{"formula": "one H2 molecule on free-standing graphene with a 16-atom hole (four rings, fused as in pyrene) whose 10 rim atoms are replaced by O", "xc": "RPBE-D3(0) on r2SCAN+rVV10 geometries", "remark": "r2SCAN+rVV10 missed its lab check on the few such cases measured; partly strain, at r2SCAN+rVV10's lattice constant", "activation energy for permeation from the physisorbed state [eV]": 0.012}
{"formula": "isolated H₂ molecule on a perfect, unsupported 1H-WS₂ monolayer", "xc": "rev-vdW-DF2 on r2SCAN+rVV10 geometries", "remark": "r2SCAN+rVV10 missed its lab check on the few such cases measured; assumes that the spin changes freely; the gas bonds to the opening on its way, and may stay there; the molecule splits and forms again on the way; partly strain, at r2SCAN+rVV10's lattice constant", "activation energy for permeation from the physisorbed state [eV]": 5.36}